First-principles data

* Rh(CH3)F5 adsorbate on Rh(111): rev-vdW-DF2 (remark: some starts fell apart, so it may be short-lived) shortest bond from adsorbate F to surface Rh 1.99 Å, Rh-C bond length within the adsorbate 2.02 Å, longest Rh-F bond length within the adsorbate 2.27 Å